Formula & Case & Functional & Remark & Ti–C distance to the 4 nearest C neighbors [Å] & Ti–C stretching force constant for the 4 nearest C neighbors [eV/Å²] \\
\hline
3C-SiC & point defect Ti$_\text{Si}$, charge state q = 0 & HSE & from a small supercell, whose images affect the defect strongly & 1.99 & 12.5 \\